First-principles data

| Crystal | Space group | Theory | Result |
|---|---|---|---|
| tetragonal LaNiPtSb2 | P4/nmm | r2SCAN | average partial charge on lanthanum by Bader partitioning 1.59 e; average partial charge on nickel by Bader partitioning -0.43 e; average partial charge on platinum by Bader partitioning -0.99 e; average partial charge on antimony by Bader partitioning -0.09 e |
| rhombohedral ThReI | R-3m | r2SCAN+rVV10 | average partial charge on thorium by Bader partitioning 1.78 e; average partial charge on rhenium by Bader partitioning -1.13 e; average partial charge on iodine by Bader partitioning -0.65 e |
| orthorhombic Zn2BeO3 | Imm2 | r2SCAN | average partial charge on zinc by Bader partitioning 1.27 e; average partial charge on beryllium by Bader partitioning 1.76 e; average partial charge on oxygen by Bader partitioning -1.43 e |
| rhombohedral ScHf2Ni9 | R-3m | r2SCAN | average partial charge on scandium by Bader partitioning 1.63 e; average partial charge on hafnium by Bader partitioning 1.54 e; average partial charge on nickel by Bader partitioning -0.52 e |
| hexagonal Zr3Ir2In3 | P-62m | r2SCAN | average partial charge on zirconium by Bader partitioning 1.60 e; average partial charge on iridium by Bader partitioning -1.90 e; average partial charge on indium by Bader partitioning -0.33 e |
| tetragonal BaGaSbF | P4/nmm | r2SCAN+rVV10 | average partial charge on barium by Bader partitioning 1.55 e; average partial charge on gallium by Bader partitioning 0.07 e; average partial charge on antimony by Bader partitioning -0.74 e; average partial charge on fluorine by Bader partitioning -0.88 e |
| RbHf2Br9 | P2/c | r2SCAN+rVV10 | average partial charge on rubidium by Bader partitioning 0.89 e; average partial charge on hafnium by Bader partitioning 2.29 e; average partial charge on bromine by Bader partitioning -0.61 e |
| orthorhombic Sr3Ir2Sb3 | Cmcm | r2SCAN+rVV10 | average partial charge on strontium by Bader partitioning 1.35 e; average partial charge on iridium by Bader partitioning -1.36 e; average partial charge on antimony by Bader partitioning -0.45 e |